r²SCAN+rVV10 predicts that tetrakis(dimethylamido)hafnium adsorbed on a full inhibitor layer of benzenethiol (bound by PhSH → C6H5* + S* + ½ H2; 2.0 per nm²), less one molecule per cell, on bare (110) face of tungsten (slab cell with a surface area of 1.48 nm²) (remark: not checked against measurements) has an energy of molecular adsorption, with negative values meaning bound of -1.72 eV.
transition-state theory on optB88-vdW//r²SCAN+rVV10 gives the reaction O-H* + Ru(tmm)(CO)3 → O-Ru(CO)3(tmm·H)* (Ru(tmm)(CO)3 = tricarbonyl(trimethylenemethane)ruthenium) at a full inhibitor layer of butanethiol (bound by BuSH + OH* → C4H9S* + H2O; 3.8 per nm²), less one molecule per cell, on model Ru native oxide: disordered RuO2 overlayer on Ru(0001), 3.8 OH per nm² (at a gas pressure of 10 Pa, in a 1.57 nm² simulation cell) (remark: not checked against measurements; a higher saddle may lie on the way; an unconfirmed saddle; its electronic state is in doubt; one patch of a glass that a learned potential made; the product can fall back, so it assumes a further step that takes 1 s; the reference layer relaxed to a lower form; with estimated vibrations) a base-10 logarithm of the per-site net rate in s⁻¹ at 150 °C, assuming no competing reactions of -23.6, a base-10 logarithm of the per-site net rate in s⁻¹ at 250 °C, assuming no competing reactions of -21.8 and a base-10 logarithm of the per-site net rate in s⁻¹ at 350 °C, assuming no competing reactions of -20.5.
RPBE predicts that Si substituting for Ti at the coincidence interface of C54 TiSi2(001) with Ru(0001) (one antisite atom per 0.79 nm², matched at 1:3 surface cells, rotated by 29.9°, Ru strained by 2% and 1.4%, with a the shortest axis and c the longest) (remark: not checked against measurements; an idealized interface, with no sites tried inside the Ru) has a lowest segregation energy, referenced to a substitutional site in bulk TiSi2 (negative values favour segregation) of -2.42 eV.
RPBE-D3//r²SCAN+rVV10 gives BCl3 adsorbed on bare Si0.5Ge0.5(100), with buckled dimers (p(2×2)) (coverage 0.82 per nm², reacted: split into BCl2 (on Ge) and Cl (on Si), 1 B-Cl bond opened) (remark: the same calculation in r2SCAN+rVV10 missed its lab check; one random arrangement of the alloy; other products may be lower) a reactive adsorption energy from the gas (negative if exothermic) of -1.59 eV.
ωB97M-V//ωB97X-D3(BJ) predicts that gaseous VBr⁺ (cation of: vanadium monobromide) has a GS spin multiplicity of 4.
DFT (r2SCAN) predicts that an O atom (bonded to 2 Ga and 2 Zn; 3.34 Å from the defect) at an O vacancy (charge +2; the missing O was bonded to 1 In, 1 Ga and 2 Zn; nearest metals In at 2.4 Å, Zn at 2.5 Å, Zn at 2.8 Å, Ga at 3.0 Å and Ga at 3.3 Å) in amorphous In-Ga-Zn oxide (In:Ga:Zn = 1:3:2) (remark: such values missed their lab check; a learned potential made the glass) has a ¹⁷O quadrupole coupling constant (C_Q) of -3.44 MHz and an asymmetry parameter of the nuclear quadrupole interaction of 0.85.
r²SCAN-D4/SMD//B3LYP-D4 predicts that the breaking of the Ge-Si bond in a cluster model of SiGe, Ge(OH)2F-SiH3, on reaction with HF2⁻ in the aqueous phase (microsolvated by 3 extra waters, 1 mol/L etchant, associative route) (remark: this method missed its lab check; the change with temperature is unreliable; B3LYP-D4 and ωB97M-V disagree, so the saddle may be misplaced; ωB97M-V's barriers for Ge and SiGe are far above those from measured etch rates) has a log10 of the reaction rate per bond in 1/s from the Eyring equation at 80 °C with 1 M etchant of -9.8.
r²SCAN-D4//ωB97X-D3(BJ) gives the gas-phase dissociative ionization e⁻ + SiCl(NMe2) → SiCl + NMe2⁺ + 2 e⁻ (remark: not checked against measurements; a ground state's spin is unsure; the ion is taken intact, though it has a lower isomer) a thermodynamic threshold energy at 0 K of 12.42 eV.
DFT (r2SCAN) predicts that an O atom (bonded to 3 Ga; 3.54 Å from the defect) at interstitial H (charge -1; as H on metal; nearest metals Ga at 1.6 Å, Ga at 1.7 Å, Ga at 2.5 Å, Ga at 2.6 Å and Ga at 3.2 Å) in amorphous Ga2O3 (remark: not checked against measurements; a learned potential made the glass; usually not the lowest form at this charge; without the cell's charged background, about 0.2 eV higher per unit of positive charge; with the core hole its sign may differ) has an O 1s XPS binding energy shift (initial-state approximation) referenced to the mean of all O sites in the defect-free film of -0.23 eV and an O 1s binding energy shift in the initial-state approximation, relative to the same atom without the defect of -0.07 eV.
transition-state theory on PBEsol with r²SCAN+rVV10's prefactor gives a single Au adatom on Au(111) at +1.5% biaxial strain (remark: not checked against measurements) a surface-diffusion hop rate per path, lowest-barrier direction, 25 °C of 3.5e+09 s⁻¹, a surface-diffusion hop rate per path, lowest-barrier direction, 100 °C of 1.2e+10 s⁻¹ and a surface-diffusion hop rate per path, lowest-barrier direction, 250 °C of 4.9e+10 s⁻¹.
ωB97M-V without VV10//ωB97X-D3(BJ) gives gaseous AsOF2 (name: difluorooxoarsenic) a total dipole moment of 2.07 D.
DFT (r2SCAN) gives interstitial sodium (Na_i) diffusion in rutile tin(IV) oxide [No. 136] (path: the lowest for long-range travel along one line, charge +1) (remark: not checked against measurements) a migration barrier at a hydrostatic volumetric strain of -1.5% of 0.283 eV, a migration barrier at a hydrostatic volumetric strain of +1.5% of 0.243 eV, a hopping barrier for (001) biaxial strain of -2% of 0.326 eV, a hopping barrier for (001) biaxial strain of +2% of 0.208 eV, a migration energy at -1% strain under uniaxial stress along [100], most favorable orientation of 0.299 eV and a migration energy at +1% strain under uniaxial stress along [100], most favorable orientation of 0.288 eV.
DFT (r2SCAN) gives a hydrogen interstitial defect neighboring aluminum-site silicon in corundum (aluminum(III) oxide) (charge -1, C3 symmetry, atom: the defect's Si, with 1 H and 3 O as neighbours) an on-site force constant along the stiffest axis (all other atoms fixed) of 33.5 eV/Å², a middle eigenvalue of the on-site force-constant matrix with all other atoms held fixed of 20.6 eV/Å² and a lowest eigenvalue of the single-atom Hessian (all other atoms frozen) of 20.5 eV/Å².
r²SCAN+rVV10//rev-vdW-DF2 predicts that RhH(CO)3(a) → Rh(CO)3(a) + H(a) on the Rh(111) facet (remark: this method puts whole depositions too far uphill; the slab's lower magnetic state isn't used) has a reaction energy for separately adsorbed reactants and products of -0.46 eV.
r²SCAN on HSE06 geometries predicts that an oxygen vacancy neighboring oxygen-site nitrogen in polar orthorhombic hafnium(IV) oxide [No. 29] (charge 0, spin 1/2, on the O site with 3 Hf at a mean 2.10 Å and the O site with 4 Hf at a mean 2.18 Å, about C1 symmetry, nucleus: O with 3 Hf at 2.04 to 2.13 Å, 3.23 Å from the atom with the most spin) (remark: the electron may be partly the host's own; in a test radical the isotropic part was over 25% off the all-electron value) has an isotropic hyperfine interaction with the oxygen-17 nucleus of -16.4 MHz and an anisotropic part b of the ¹⁷O hyperfine interaction (A∥ = a_iso + 2b) of -4.25 MHz.
ωB97M(2)//PBE0-D3(BJ) gives the gas-phase reaction SiCl3I → SiCl2I + Cl an enthalpy of bond dissociation at 298 K of 445.0 kJ mol⁻¹.
optB86b-vdW predicts that parallel bilayer GaSe with AbbA BccB stacking (atomic planes listed from the bottom, A/B/C for anions and a/b/c for cations) (remark: not checked against measurements; sensitive to the choice of valence shells) has a van der Waals gap (distance between facing atomic planes) of 3.210 Å.
DFT (r2SCAN) predicts that a free-standing (001) slab, 0.84 nm thick, of nickel monosilicide (NiSi) [No. 62] (12 atomic planes, both surfaces ending in Si 0.59 Å above the adjacent Ni plane as cut, ordered H overlayer adsorbed on the upper surface at a coverage of 5.9 atoms nm⁻²) (remark: not checked against measurements) has an E_ads per H atom (vs. ½ H2, negative = exothermic, ZPE excluded) of -0.57 eV.
PBE0-D3(BJ) on r²SCAN+rVV10 geometries gives the reaction P-O + NH3 → P-NH2 + H-O of one molecule with one P-O bond in phosphosilicate glass (PSG) with P:Si = 1:8 (Si32P4O74 model) (for cleavage of one typical 1.57 Å bond between the P under attack (bound to 4 O) and the departing O (bound to 1 P and 1 Si, bond angle 134°)) (remark: barely checked against measurements; the glass is a bond-switching model; probably about 0.2 eV too low, to judge by coupled cluster on molecules; the highest of 2 saddles; the H passes by way of another atom; a higher saddle may lie on the way) a ΔE‡ (relative to the separated gas molecule and glass) of 1.45 eV and a barrier height from the molecule's lowest-energy configuration adjacent to the bond of 1.86 eV.
HSE06 on r²SCAN geometries predicts that a Zn atom (bonded to 4 O; 3.46 Å from the defect) at an O vacancy (charge +2; the missing O was bonded to 2 In and 1 Zn; nearest metals In at 2.0 Å, In at 2.1 Å, Zn at 2.8 Å, Zn at 3.3 Å and Zn at 3.5 Å) in In-Zn-O in the amorphous phase (In:Zn at. ratio 1:1) (remark: such values missed their lab check; a learned potential made the glass) has an electric quadrupole interaction constant C_Q(⁶⁷Zn) of 28.4 MHz.
rev-vdW-DF2 gives BH3 adsorbed on Ru(0001), with a full layer of H in fcc hollows (coverage 0.99 per nm², intact) (remark: not checked against measurements; a bond of the surface opens) an E_ads (vs. ½ B2H6) of -0.47 eV.
r²SCAN with HSE06 band edges gives aluminum-site zirconium in w-aluminium nitride (remark: such peaks were too low in GaN; this method missed its lab check on levels) an emission peak energy for radiative hole capture in charge state 0 of 3.88 eV.
binary-encounter-Bethe (BEB) theory on Hartree-Fock orbitals with an ωB97M-V threshold gives gaseous SiMe2Et (name: ethyldimethylsilicon) (remark: not checked against measurements) a total electron ionization cross section at 8 eV of 0.213 Å², a total electron ionization cross section at 10 eV of 0.641 Å², a total electron ionization cross section at 12 eV of 1.11 Å², a total electron ionization cross section at 15 eV of 2.35 Å², a total electron ionization cross section at 20 eV of 5.84 Å² and a total electron ionization cross section at 30 eV of 10.7 Å².
PW6B95-D3(BJ)//ωB97X-D3(BJ) predicts that the bimolecular gas-phase abstraction step CH3 + RuOF4 → CH3F + RuOF3 (remark: the same calculation in ωB97M-V missed its lab check on transition metals' reaction enthalpies) has a ΔH_rxn at 298 K of -189.9 kJ mol⁻¹.
DD-RSH-CAM predicts that carbon-site indium in 3C-carborundum has a nearest-neighbour distance dNN of In (neighbour: Si), charge +2 of 2.36 Å, a magnitude of the In displacement from its lattice site for defect charge +2 of 0.01 Å, a nearest-neighbour distance dNN of In (neighbour: Si), charge +1 of 2.32 Å, a magnitude of the In displacement from its lattice site for defect charge +1 of 0.05 Å, a nearest-neighbour distance dNN of In (neighbour: Si), charge 0 of 2.29 Å and a magnitude of the In displacement from its lattice site for defect charge 0 of 0.06 Å.
DFT (r2SCAN) predicts that B2 HfOs (after r2SCAN structural relaxation) has a ballistic conductance per unit area across the (001) plane of 0.264 ×10¹⁵ S/m², a ballistic conductance per unit area across the (110) plane of 0.271 ×10¹⁵ S/m² and a ballistic conductance per unit area across the (111) plane of 0.274 ×10¹⁵ S/m².
DFT (LDA) gives a stack of α-In2Se3 (fourfold side down), α-In2Se3 (fourfold side up) and α-In2Se3 (fourfold side down) (bottom to top) in AbBcA CbAaC BcCaB stacking (atomic planes listed from the bottom, A/B/C for anions and a/b/c for cations) (remark: not checked against measurements) a perpendicular separation of neighbouring atomic planes across the gap between layers 1 and 2 from the bottom of 2.786 Å and a perpendicular separation of neighbouring atomic planes across the gap between layers 2 and 3 from the bottom of 2.890 Å.
transition-state theory on ωB97M-V//r²SCAN+rVV10 gives HfCl4 adsorbed on a-Si3N4 with 4.3 NH2/nm² and 4.3 NH/nm² (at a gas pressure of 10 Pa, in a 1.16 nm² simulation cell) (remark: not checked against measurements; one patch of a glass that a learned potential made; the slab has a lower form) a log10(θ) at adsorption-desorption equilibrium for the intact molecule, 250 °C, reactions ignored of 0.0.
r²SCAN+rVV10 predicts that the reaction Si-O + H2O → Si-OH + H-O of one molecule with one Si-O bond in a-La2Si2O7 (at one 1.61 Å bond picked for a low transition state, with the attacked Si bonded to 4 O, and the leaving O to 1 Si and 2 La at angles of 115° and 144° to the bond, at the transition state) (remark: a learned potential made the glass; other bonds change too; the highest of 2 saddles; the attacked bond doesn't fully break) has an imaginary frequency (rest of the glass fixed) of 106 cm-1, a leaving-group distance d(Si–O_lg) at the attacked Si of 1.71 Å, an interatomic distance from the attacked Si center to the O of the reacting molecule of 2.33 Å, an O–H distance (O from the molecule, H the transferred atom) of 2.38 Å and a distance between the leaving O and the transferred H of 0.97 Å.
hybrid DFT (HSE06) predicts that N on Ga's site in wurtzite GaN [P63mc] (charge +1, spin 1/2, about C3v symmetry, nucleus: Ga with 4 N at 1.95 to 1.97 Å, 5.57 Å from the atom with the most spin) (remark: the isotropic part lacks core polarization) has a ⁶⁹Ga isotropic hyperfine coupling of -3.18 MHz and a b(⁶⁹Ga) (axial hf term, A∥ = a + 2b) of 0.19 MHz.
r²SCAN+rVV10 predicts that the reaction [C4H10O3P]* + Mo(cht)(CO)3 → [C4H10O3P]Mo(cht)(CO)2* + CO (Mo(cht)(CO)3 = tricarbonyl(cycloheptatriene)molybdenum) at a full inhibitor layer of butylphosphonic acid (bound by BuPO3H2 + OH* → PC4H10O3* + H2O; 3.4 per nm²) on amorphous SiO2 surface bearing 4.1 OH groups per nm² (slab cell with a surface area of 1.45 nm²) (remark: a spectator ligand has slipped on or left its metal; an unconfirmed saddle; one patch of a glass that a learned potential made; the slab has a lower form) has a Mo–O distance between the reacting atoms in the transition state of 2.31 Å and a Mo–C distance between the reacting atoms in the transition state of 2.81 Å.
r²SCAN+rVV10 gives a shorted capacitor of tetragonal (P4mm) BaTiO3 (001) between SrO-ended SrMoO3(001) electrodes (17 cation planes thick, ending in TiO2, cubic perovskite SrMoO3 strained to fit the film, abrupt single-domain model, planes counted from the interface that the polarization points away from) (remark: not checked against measurements) a layer-resolved out-of-plane cation–anion polar shift (cation layer 7) of 0.11 Å, a layer-resolved out-of-plane cation–anion polar shift (cation layer 8) of 0.09 Å, a layer-resolved out-of-plane cation–anion polar shift (cation layer 9) of 0.11 Å, a layer-resolved out-of-plane cation–anion polar shift (cation layer 10) of 0.08 Å, a layer-resolved out-of-plane cation–anion polar shift (cation layer 11) of 0.10 Å and a layer-resolved out-of-plane cation–anion polar shift (cation layer 12) of 0.08 Å.